First-principles data

- TaC (space group P63/mmc): PBEsol electronic DOS in a window of about ±0.2 eV centered on the Fermi energy 0.404 states/eV per atom, average v_F 6.606 10⁵ m/s
- intermetallic ZrGaNi6 (space group P4/mmm): r²SCAN electronic DOS in a window of about ±0.2 eV centered on the Fermi energy 0.796 states/eV per atom, Hill-averaged shear modulus G_H 75.00 GPa, polycrystalline Young's modulus (Hill) 199.3 GPa, c11 316.4 GPa, c12 96.25 GPa, c13 164.4 GPa
- intermetallic Ta3W2Ni (space group Cmmm): SCAN+rVV10 electronic DOS in a window of about ±0.2 eV centered on the Fermi energy 0.858 states/eV per atom
- Ni2Se (nickel selenide) (space group Cmcm): rVV10 electronic DOS in a window of about ±0.2 eV centered on the Fermi energy 1.212 states/eV per atom
- In1 O1 Te2 Y1 (space group P4/nmm), in the YInOSe2 lattice: PBEsol electronic DOS in a window of about ±0.2 eV centered on the Fermi energy 0.391 states/eV per atom
- Cd2 Hg2 S3 Te1 (space group P4mm): HLE17 electronic DOS in a window of about ±0.2 eV centered on the Fermi energy 0.139 states/eV per atom
- Zr4O2SbS (space group P-6m2): r2SCAN+SOC electronic DOS in a window of about ±0.2 eV centered on the Fermi energy 0.490 states/eV per atom
- TiRuFe2 (space group P4/mmm), on the lattice of VRuFe2: revTPSS electronic DOS in a window of about ±0.2 eV centered on the Fermi energy 1.118 states/eV per atom, average v_F 3.134 10⁵ m/s, electron spin polarization in an energy window around E_F -30.99 %, largest atomic spin magnetic moment 1.494 Bohr magnetons
- intermetallic CaPdNi (space group Imma): r²SCAN electronic DOS in a window of about ±0.2 eV centered on the Fermi energy 0.686 states/eV per atom
- Mo4Nb (space group I4/m), on the lattice of Mo4Cr: r²SCAN electronic DOS in a window of about ±0.2 eV centered on the Fermi energy 0.474 states/eV per atom
- Pt4Cu3Al (space group I4/mmm): r²SCAN electronic DOS in a window of about ±0.2 eV centered on the Fermi energy 0.375 states/eV per atom, Hill-averaged shear modulus G_H 65.20 GPa, polycrystalline Young's modulus (Hill) 177.6 GPa, c11 299.4 GPa, c12 162.7 GPa, c13 198.6 GPa
- PdTe (space group Fm-3m), +0.5% biaxial strain in the (001) plane: PBEsol electronic DOS in a window of about ±0.2 eV centered on the Fermi energy 0.615 states/eV per atom, average v_F 9.460 10⁵ m/s, strain-induced change in total energy 0.801 meV atom⁻¹, mean in-plane stress σ_∥ (positive = tensile) 1.231 GPa